Rb2KGaBr4 (space group P2/m) by r2SCAN+rVV10 → enthalpy of formation -1.6 eV/atom
Ba3Y4O9 (space group R32) by r²SCAN → shear elastic modulus 50.4 GPa, E-modulus 131 GPa, Poisson coefficient 0.30, crystal density 5.55 g/cc, bulk modulus 110 GPa, universal anisotropy index A^U 0.37